Q: What does r2SCAN+SOC give for C16H8N6 (P21/c)?
A: The r²SCAN energy gap with spin-orbit interaction is 1.68 eV.

Task: estimate the r2SCAN+rVV10 result for C2MgO6Tl2 (R-3).
Answer: Tl-site Vzz -9.02 ×10²¹ V/m², EFG asymmetry (Tl) 0.00, Mg-site Vzz 0.175 ×10²¹ V/m², EFG asymmetry (Mg) 0.00, modulus of the magnesium nuclear quadrupole coupling e²Qq/h 0.842 MHz and position of the highest-frequency peak in the magnesium NQR spectrum 0.253 MHz

Task: estimate the HSE06 result for Cl4H8Si5 (I-4).
Answer: calculated minimum vertical gap between the valence and conduction bands 4.68 eV and calculated band-gap energy (incl. SOC) 4.68 eV

Q: What does r2SCAN+U give for Nb3O24P6Ti (P1)?
A: The stiffness matrix element C45 is 1.9 GPa, the stiffness matrix element C46 is 5.6 GPa and the stiffness matrix element C56 is 6.0 GPa.

Task: estimate the r2SCAN+rVV10 result for Br2ClSrTl (Cmcm).
Answer: Tl-site Vzz -0.60 ×10²¹ V/m², EFG asymmetry (Tl) 0.09, Sr-site Vzz -2.36 ×10²¹ V/m², EFG asymmetry (Sr) 0.99, modulus of the strontium nuclear quadrupole coupling e²Qq/h 17.4 MHz and position of the highest-frequency peak in the strontium NQR spectrum 2.66 MHz

Q: What does r2SCAN+U give for CoIrO6Sr (P312)?
A: The largest local spin moment inside an integration sphere is 0.67 μB.

Q: What does r2SCAN give for InZn3 (Cmcm)?
A: The plasma frequency is 8.30 eV, the rms band velocity at the Fermi level is 13.7 ×10⁵ m/s, the product of resistivity and mean free path is 10.2 ×10⁻¹⁶ Ω m², the ωp,min is 7.08 eV, the maximum plasma frequency is 8.97 eV and the product of bulk resistivity and mean free path (ρ0λ) along the optimal axis is 8.74 ×10⁻¹⁶ Ω m².

Q: What does r2SCAN give for Ag8La3Zn3 (C2/m)?
A: The average Bader charge of La is 1.51 e, the average Bader charge of Ag is -0.54 e and the average Bader charge of Zn is -0.07 e.

Task: estimate the r2SCAN+rVV10 shifted to the HSE06 gap result for C3H10Cd2N2Se2 (Cmc2_1).
Answer: n∞ 1.95, ε∞ 3.80, index of refraction at 589 nm 2.03, long-wavelength birefringence 0.046, birefringence Δn at 589 nm 0.064 and νd 15

Q: What does r2SCAN give for Ag2CdO4 (I4_1/amd)?
A: The NN Ag–O separation is 2.01 Å and the NN Cd–O separation is 2.19 Å.

Q: What does r2SCAN+rVV10 shifted to the HSE06 gap give for Ag2Br6CdNa2 (C2/m)?
A: The n∞ is 1.96, the ε∞ is 3.84, the index of refraction at 589 nm is 2.02, the long-wavelength birefringence is 0.019, the birefringence Δn at 589 nm is 0.030 and the νd is 22.

Task: estimate the r2SCAN+rVV10 shifted to the HSE06 gap result for CeLi2Te4Y (P2/m).
Answer: n∞ 2.63, ε∞ 6.91, index of refraction at 589 nm 2.87, long-wavelength birefringence 0.096, birefringence Δn at 589 nm 0.144 and direct optical absorption onset E_onset at 1 μm⁻¹ 2.74 eV

Q: What does r2SCAN+U give for BiMn2O8Os (Cmmm)?
A: The plasma frequency is 1.57 eV, the rms band velocity at the Fermi level is 2.39 ×10⁵ m/s, the product of resistivity and mean free path is 50.7 ×10⁻¹⁶ Ω m², the ωp,min is 1.44 eV, the maximum plasma frequency is 1.76 eV and the product of bulk resistivity and mean free path (ρ0λ) along the optimal axis is 41.8 ×10⁻¹⁶ Ω m².

Q: What does r2SCAN give for HfIr3Zn2 (Cmmm)?
A: The DOS at the Fermi level (SOC included) is 0.20 per eV per atom and the cohesion energy calculated with SO coupling is 5.30 eV/atom.

Q: What does r2SCAN give for Hf3Co2In3 (P-62m)?
A: The real part of the dielectric constant at a wavelength of 633 nm is 5.5 and the ε″(633 nm) is 29.

Q: What does r2SCAN give for Ca3Rh2Cu (P4/mmm)?
A: The NN Ca–Rh separation is 2.91 Å and the NN Ca–Cu separation is 3.06 Å.